Zr3Pt3ZnAl2 (Amm2), (010) surface, 6.1 Å film
functional: PBEsol
surface energy: 2.24 J/m2

Al2Cs2P2S(110) surface (No. 12), 11.2 Å thick film
functional: r2SCAN+rVV10+SOC
remark: doubtful: it includes the strain energy of another functional's geometry
surface energy: 0.50 J/m2

CaBaGe(100) surface (No. 62), 17.0 Å thick film
functional: LDA
remark: doubtful: it includes the strain energy of another functional's geometry
surface energy: 0.91 J/m2

NaHF2(001) surface (No. 58), 5.2 Å thick film
functional: BLYP
remark: doubtful: it includes the strain energy of another functional's geometry
surface energy: 0.27 J/m2

Mg2BaAs2(100) surface (No. 139), 17.2 Å thick film
functional: LDA
remark: doubtful: it includes the strain energy of another functional's geometry
surface energy: 1.01 J/m2

AlRu4Ta2Ti(11-20) surface (No. 166), 8.7 Å thick film
functional: PET-MAD-S 1.6 (machine-learned potential)
surface energy: 2.56 J/m2

Sb2Se3(010) surface (No. 11), 6.0 Å thick film
functional: r2SCAN
surface energy: 0.32 J/m2

TcUC2(001) surface (No. 62), 16.4 Å thick film
functional: PBEsol+SOC
remark: doubtful: it includes the strain energy of another functional's geometry
surface energy: 2.97 J/m2

Mo4Ta5(100) surface (No. 139), 9.6 Å thick film
functional: HSE06
remark: doubtful: it includes the strain energy of another functional's geometry
surface energy: 3.73 J/m2

Cu5Co3(11-20) surface (No. 166), 4.9 Å thick film
functional: MEAM (force field)
surface energy: 1.60 J/m2

wolframite-type WFeO4(001) surface, 4.9 Å thick film
functional: BEEF-vdW
remark: doubtful: it includes the strain energy of another functional's geometry
surface energy: 0.70 J/m2

AgFeY3(010) surface (No. 11), 3.8 Å thick film
functional: HSE06
remark: doubtful: it includes the strain energy of another functional's geometry
surface energy: 1.02 J/m2

UIr2Ge2 (P4/nmm), (100) surface, 8.3 Å film
functional: PBEsol
remark: not the ground state
surface energy: 1.47 J/m2

Al3NiY(010) surface (No. 62), 6.0 Å thick film
functional: MACE-MPA-0 (machine-learned potential)
surface energy: 1.35 J/m2

TiNb (Pm-3m), (110) surface, 4.6 Å film
functional: MACE-MPA-0 (machine-learned potential)
surface energy: 1.70 J/m2

ZnCu5Sc6(010) surface (No. 65), 6.8 Å thick film
functional: HSE06
remark: doubtful: it includes the strain energy of another functional's geometry
surface energy: 1.40 J/m2